Simulation summary

Crystal & Case & Method & Remark & Anharmonic frequency (Morse estimate) [cm-1] \\
\hline
α-cristobalite SiO2(101) with 4.9 single silanols per nm² & band of the O-H stretch of weakly hydrogen-bonded OH bonded to Si (2 modes per cell) at the reacting site before the step O-H* + SiPh(OMe)3 → O-SiPh(OMe)2* + MeOH, 1.6 nm² cell & r²SCAN+rVV10 & such values missed their lab check in r2SCAN+rVV10; rough for a hydrogen-bonded group & 3499 \\